Compound; Space group; System; Theory; Volume [Å³/atom]
CdZn₃SSe₃; P3m1; -; DFT-PBEsol; 22.9
HfZrV₁₀; C2/m; ε_biax = -0.8% in the (001) plane; DFT-PBEsol; 14.3